crystal; space group; theory; hole effective mass along b [m0]; hole eff. mass (c direction) [m0]; hole effective mass along the a axis [m0]
Ag1 Sc1 Se2; P212121; r2SCAN meta-GGA; 0.41; 0.69; 1.2